DFT results

loss of adsorbed cyclo[CH₂CHCHCHCHCH] from adsorbed Ir(cyclo[CH₂CHCHCHCHCH])(MeCp), leaving adsorbed Ir(MeCp), on Ir(100)
functional: RPBE//rev-vdW-DF2
remark: a bond is so stretched that an adsorbate may be little more than its pieces; an adsorbate's ring lies on the surface, and has nearly left its metal; the barrier may be too low, as DFT didn't follow the whole path
Ea from the adsorbed reactant: 0.37 eV